Computed values

compound & space group & case & theory & result \\
\hline
diamond cubic Si & Fd-3m & Au on Si's site next to interstitial Li, charge -1, spin 1/2, about C1 symmetry, nucleus: Li with 1 Au at 2.44 Å and 9 Si at 2.47 to 2.78 Å, part of the defect, 2.71 Å from the atom with the most spin & HSE06 & isotropic ⁷Li hyperfine coupling a -1.23 MHz; axial ⁷Li hyperfine coupling b (A∥ = a + 2b) 0.54 MHz; quadrupole coupling eQVzz/h of ⁷Li 0.14 MHz; net spin on the atom (in its Voronoi cell) 0.016 electrons; net p spin on the atom (in its PAW sphere) 0.001 electrons \\
wurtzite AlN & - & Li(Al)–S(N) center, charge 0, spin 1/2, about Cs symmetry, nucleus: Li with 3 N at 1.88 to 2.21 Å and 1 S at 2.17 Å, part of the defect, 2.21 Å from the atom with the most spin & PBEsol on HSE06 geometries & isotropic ⁷Li hyperfine coupling a -5.52 MHz; axial ⁷Li hyperfine coupling b (A∥ = a + 2b) 2.53 MHz; quadrupole coupling eQVzz/h of ⁷Li 0.39 MHz; net spin on the atom (in its Voronoi cell) 0.026 electrons \\
B4 ZnO & - & Li(Zn)–Li(Zn) center, charge -1, spin 1/2, about C1 symmetry, nucleus: Li with 3 O at 1.88 to 1.90 Å, part of the defect, 2.49 Å from the atom with the most spin & r2SCAN on HSE06 geometries & isotropic ⁷Li hyperfine coupling a -3.31 MHz; axial ⁷Li hyperfine coupling b (A∥ = a + 2b) 1.48 MHz; quadrupole coupling eQVzz/h of ⁷Li -0.34 MHz; net spin on the atom (in its Voronoi cell) 0.002 electrons \\